{"formula": "single gas-phase pair of neutral Li and Ca atoms", "case": "lowest state found, referenced to the free atoms", "xc": "scalar-relativistic CCSD(T)", "remark": "not checked against measurements", "pair interaction energy at an interatomic distance of 0.3 Å [eV]": 673.5, "pair interaction energy at an interatomic distance of 0.35 Å [eV]": 471.8, "pair interaction energy at an interatomic distance of 0.4 Å [eV]": 339.3, "pair interaction energy at an interatomic distance of 0.45 Å [eV]": 250.8, "pair interaction energy at an interatomic distance of 0.5 Å [eV]": 190.8, "pair interaction energy at an interatomic distance of 0.6 Å [eV]": 119.7}
{"formula": "4H-SiC", "sg": "P63mc", "case": "interstitial H next to interstitial H, 4H polytype, charge -1, spin 1/2, about C1 symmetry, nucleus: Si with 4 C at 1.89 to 1.90 Å and 1 H at 1.90 Å, 1.9 Å from the atom with the most spin", "xc": "PBEsol on HSE06 geometries", "remark": "this charge is never the stable one; the isotropic part lacks core polarization", "²⁹Si a_iso [MHz]": -51.1, "axial spin-dipolar term b of the ²⁹Si A-tensor (A∥ = a_iso + 2b) [MHz]": 0.42}
{"formula": "one Ni atom on free-standing monolayer 1H-MoS2 with one S vacancy in the upper face, at 4% biaxial tension", "xc": "RPBE on r2SCAN+rVV10 geometries", "remark": "the same calculation in r2SCAN+rVV10 missed its lab check", "−ΔE_ads at the most stable site, relative to the free atom [eV]": 3.82, "transition-state energy for penetration relative to the free atom [eV]": -1.12, "energy at the most stable site relative to an adatom on the pristine sheet [eV]": -1.00, "energy relative to an adatom on the pristine sheet at the transition state for passing through [eV]": 1.70}
{"formula": "wurtzite-type Ga0.75Sc0.25N with boron substituted on 8.33% of the cation sites", "case": "fully relaxed, single Ga32Sc12B4N48 SQS, single domain", "xc": "HSE", "remark": "the same calculation in r2SCAN+rVV10 missed its lab check", "piezoelectric strain coefficient d33 [pm/V]": 8.2, "piezoelectric strain coefficient d31 [pm/V]": -3.3, "piezoelectric strain coefficient d15 [pm/V]": -3.0, "d33,f with in-plane substrate clamping, along c [pm/V]": 5.47}
{"formula": "model native oxide of W: a-WO3, 4.1 OH nm⁻²", "case": "MoCl5 adsorbed on a full inhibitor layer of bis(dimethylamino)dimethylsilane (bound by SiMe2(NMe2)2 + 2 H* → SiC4H13N* + C2H7N; 2.0 per nm²), less one molecule per cell,, lateral cell area: 1.46 nm²", "xc": "transition-state theory on rev-vdW-DF2//r2SCAN+rVV10", "remark": "not checked against measurements; one patch of a glass that a learned potential made; with estimated vibrations", "Ea(molecular desorption, 400 °C) in the Arrhenius rate law [eV]": 1.50, "log10[k_des,mol (s⁻¹)] at 250 °C": 2.8, "log10[k_des,mol (s⁻¹)] at 400 °C": 6.1, "log10[k_des,mol (s⁻¹)] at 550 °C": 8.1}
{"formula": "aluminum arsenide (AlAs)", "case": "oxygen in an interstitial position, 1 × 10²⁰ neutral defects per cubic centimeter", "xc": "r2SCAN + T-matrix and Boltzmann transport", "remark": "this method missed its lab check; rough, as an atom is too loosely held to be harmonic", "phonon thermal conductivity degradation (T = 300 K) [%]": 55, "thermal resistivity increment ΔW (300 K) [m K/kW]": 12}
{"formula": "alpha-cristobalite SiO2 (101) surface, single silanol coverage 4.9 /nm²", "case": "reaction O-Hf(C5H5)(NMe2)2* + H2O2 → O-Hf(C5H5)(NMe2)(OOH)* + HNMe2 (co-reactant's ligand exchange; following O-H* + HfCp(NMe2)3 → O-Hf(C5H5)(NMe2)2* + HNMe2; the grafted Hf is bonded to one O of the surface), 1.63 nm² slab cell", "xc": "transition-state theory on RPBE//r2SCAN+rVV10", "remark": "r2SCAN+rVV10 missed its lab check on barriers; a barrierless path may exist", "log10 of the reaction rate per free site in s⁻¹ from the gas at 1 Torr and 100 °C": -6.3, "log10 of the reaction rate per free site in s⁻¹ from the gas at 1 Torr and 200 °C": -4.9, "log10 of the reaction rate per free site in s⁻¹ from the gas at 1 Torr and 300 °C": -4.0, "log10 of the reaction rate per free site in s⁻¹ from the gas at 1 Torr and 400 °C": -3.4, "log10(k/s⁻¹) from the adsorbed state at 100 °C": 3.4, "log10(k/s⁻¹) from the adsorbed state at 200 °C": 5.2}
{"formula": "the gas-phase dissociative ionization e⁻ + BH2(CO) → BH(CO)⁺ + H + 2 e⁻", "xc": "r2SCAN-D4//ωB97X-D3(BJ)", "remark": "not checked against measurements", "0 K thermochemical limit for the reaction [eV]": 13.14}
{"formula": "Pca2_1 ZrO2 (111) slab in vacuum (5 cation layers)", "case": "biaxially strained by +1.5%, positive and negative faces capped with OH⁻ and H⁺ respectively, 1 of each per 47 Å² cell, polar axis [001]", "xc": "PBEsol on r2SCAN+rVV10 geometries", "remark": "not checked against measurements", "γ_surf (mean of both faces, relative to the equally strained crystal and free H2O at 0 K) [J m-2]": 1.01, "energy relative to the bulk monoclinic (P21/c) phase without strain and free H2O at 0 K [meV per cation]": 370.6, "E_bulk(parent crystal, same strain) − E_bulk(monoclinic P21/c, unstrained) [meV per cation]": 73.2, "adsorption energy ΔE_ads of H2O on the bare slab, normalized per pair of surface charges added (negative if stabilizing) [eV]": -1.780}
{"formula": "bare InP(110)", "case": "Br atom (bonded to In of the surface) of reacted HBr (split into Br (on In) and H (on P)), coverage 0.68 per nm²", "xc": "HSE06 ΔSCF on r2SCAN+rVV10 geometries", "remark": "its lab check passed, but had no case like this; other products may be lower", "EB(Br 3d5/2) (adsorbate-free surface E_vac = 0, calibrated to one experimental line) [eV]": 72.82}
{"formula": "substrate-free SnO2 film (tetragonal rutile, P42/mnm) with (100) orientation and 6 layers of cations", "case": "in-plane lattice: relaxed, reference area: as cut, surfaces: bare", "xc": "r2SCAN+rVV10", "remark": "the same calculation in HSE06 missed its lab check; the k-mesh can miss a band edge", "E_vac − E_VBM(bulk) averaged over both surfaces [eV]": 8.48}
{"formula": "silicon (100) surface in the 2×1 reconstruction with one fluorine atom at each end of every dimer", "case": "etch step (*Si)2(*SiF)SiF + HF(g) → (*Si)2SiF2 + *SiHF (HF breaking the Si-Si dimer bond; biaxially strained by -2%), periodic slab with a lateral area of 1.14 nm²", "xc": "HSE06-D3(BJ)//r2SCAN+rVV10 with a ωB97M-V cluster correction", "remark": "r2SCAN+rVV10 missed its lab check on barriers", "energy barrier from the adsorbed reactants to the transition state [eV]": 1.63, "E(TS) − E(separated reactants) [eV]": 1.30, "energy barrier for the reverse reaction [eV]": 2.84, "effective activation energy Ea,eff (greatest rise from any state to any later state) [eV]": 1.63}
{"formula": "Si2ON2", "sg": "Cmc21", "case": "C on N's site", "xc": "DD-RSH-CAM", "remark": "the host's gap may be too wide; this method missed its lab check", "transition level ε(0/−1) measured from the VBM [eV]": 3.81, "transition level ε(0/−1) measured down from the CBM [eV]": 4.29}
{"formula": "germanium (Ge)", "case": "vacancy–hydrogen complex (V_Ge–H_i), total magnetic moment 1 μB for q = 0 and 0 μB for q = -1", "xc": "HSE", "remark": "the spin is unsure", "mass-weighted displacement ΔQ between charge states 0 and -1 [amu^½ Å]": 2.90, "maximum atomic displacement between charge states 0 and -1 [Å]": 0.24}
{"formula": "dissociation of adsorbed H2 into 2 adsorbed H atoms on Mo(321) at a H precoverage of 13.5 nm⁻²", "case": "simulation cell of 1.11 nm² in the surface plane", "xc": "rev-vdW-DF2", "remark": "not checked against measurements", "energy change of the surface reaction, each species adsorbed on its own [eV]": -0.64}
{"formula": "gas-phase dissociative ionization e⁻ + SeMe2 → SeMe⁺ + CH3 + 2 e⁻", "xc": "r2SCAN-D4//ωB97X-D3(BJ)", "remark": "not checked against measurements", "0 K thermochemical limit for the reaction [eV]": 11.25}